clean Co(0001) single-crystal surface, ordered monolayer of the thiol C8H18S (R-SH → RS* + ½ H2, R = octyl), 3.81 molecules per nm², 1 per cell by r2SCAN+rVV10 on rev-vdW-DF2 geometries (remark: not checked against measurements; uncertain by about 0.2 μB) => change in the ferromagnetic slab's spin moment on coating 0.1 μB per molecule